Simulation summary

Calculations on the transition state in the aqueous oxidation of the Si-H bond of SiH2(SiH3)-H (a cluster model of silicon) by H2O2 with HCl (3 further explicit waters, etchant at 1 mol/L, its parts already together, one-step oxidation; at this point: Si-O forms, H-O forms, Si-H breaks, O-O breaks and H transfer) with B3LYP-D4/C-PCM yield a Si–H distance to the leaving group of 1.578 Å, a modulus of the imaginary frequency ω_i of 802 cm^-1, a length of the partially formed Si-O bond of 2.915 Å and an angle between the forming bond and the leaving-group bond of 11 °.